DFT results

At the evGW0 from r2SCAN level, InAlN₂ (space group P2₁) shows an evGW0 direct band gap of 3.17 eV. In the lab, Al0.5In0.5N (alloy, wurtzite, P63mc) shows an optical gap of 2.56 eV (film, sputtered on sapphire, degenerate n-type 10^20-10^21 cm-3, Burstein-Moss shifted).
According to r2SCAN meta-GGA, ScZr₂Sb (space group P4₂/mmc) (remark: the magnetic order is undecided) has a magnetic moment of 0.01 Bohr magnetons per atom.
At the r2SCAN meta-GGA level, LaRh₃(101̄2) (space group P6₃/mmc) shows a workfunction of 3.37 eV.
According to r2SCAN meta-GGA, Nd₂Fe₄Ir₁₃ (space group R3m) (remark: 4f moments left out) has a magnetic moment of 0.00 Bohr magnetons per atom.
According to r2SCAN+rVV10, Sr₂CuN₂ (space group I4/mmm) has a D_calc of 4.91 g cm⁻³, a decomposition energy (negative if stable) of 40 meV/atom, an energy of cohesion of 4.14 eV atom⁻¹ and a DOS at the Fermi level of 0.42 per eV per atom.
At the HSE06 hybrid DFT level, Sn₂Te₃ (space group Pnma) shows a theoretical VBM–CBM gap of 0.06 eV.
At the r2SCAN meta-GGA level, Mn₃Co₄Sn (space group I4/mmm) shows an RMS Fermi velocity vF,rms of 2.19 10⁵ m/s, a ħω_p,a of 2.76 eV, a plasma frequency along the b axis of 2.76 eV and a plasma frequency for light polarized along c of 3.00 eV.
According to r2SCAN meta-GGA, ZrNi₃P₂ (space group C2/m) has a ΔEf of -0.92 eV atom⁻¹.
At the r2SCAN meta-GGA level, NiAs-type CuSn (space group P63/mmc) shows a bulk elastic modulus of 90 GPa.
At the r2SCAN meta-GGA level, the (101) surface of Ba8ZrTi7O24 (space group I4mm) shows a surface energy per unit area of 1.29 J m-2.
According to r2SCAN+rVV10, chalcopyrite LiInS₂ has a magnetic moment of 0.00 Bohr magnetons per atom.
According to r2SCAN meta-GGA, TbInGe₂O₇ (space group C2/c) has an atomic volume of 13.6 A^3/atom.
According to r2SCAN+rVV10, Ga₃W(NO₂)₄(NO₃)₁₆(100) (space group P1) (remark: perhaps lowered by a distortion) has a surface energy per unit area of 0.15 J m-2.
At the r2SCAN meta-GGA level, a neutral selenium vacancy (V_Se) in Nb₂Te₂Se (space group C2/m) shows a change in net magnetic moment per vacancy of 0.74 μ_B.
At the r2SCAN meta-GGA level, a neutral oxygen vacancy (V_O) in La₂HgO₄ (space group C2/m) (O-rich chemical potentials) shows an E_form of 2.33 eV.
At the r2SCAN meta-GGA level, URu₂Zn (space group P4/mmm) shows a theoretical VBM–CBM gap of 0.00 eV.
According to DFT (PBEsol), Zr₂TiN(011) (space group Immm) has a workfunction of 3.62 eV.
According to r2SCAN-L, PaCu₂Ga₂ (space group I4/mmm) has a magnetic moment of 0.00 Bohr magnetons per atom.
At the r2SCAN+rVV10 level, Ge₂Te₃ (space group R3̄m) shows a ΔEf of -0.01 eV atom⁻¹.
According to r2SCAN meta-GGA, Y5Ga2O2 (space group Imma) has an elongation of the equilibrium crystal shape of 1, a degree of flatness of the equilibrium particle shape of 1.002, an area fraction of the dominant facet family in the Wulff shape of 17 %, a surface energy weighted by Wulff facet area fractions of 1.06 J m-2, a ΔEf (5 nm particle) of -1.503 eV atom⁻¹ and an ECS sphericity of 0.97.
At the r2SCAN meta-GGA level, C15b YMgNi₄(100) shows a surface energy per unit area of 1.82 J m-2.
At the HSE06 hybrid DFT level, NaGaTe₂ (space group I4/mcm) shows a theoretical VBM–CBM gap of 0.93 eV.
At the r2SCAN, against HSE06's band edges level, interstitial Mg in Ir3Si5 (space group P21/c) shows a defect donor level below the conduction band edge of 0.53 eV and a deepest defect energy level (above the VBM or below the CBM, whichever is closer) of 0.53 eV.
At the a fit to the RPA's screening (on r2SCAN's bands) level, HgSb₂O₆ (space group P3̄1m) shows an inverse screening radius of 1.40 Å⁻¹.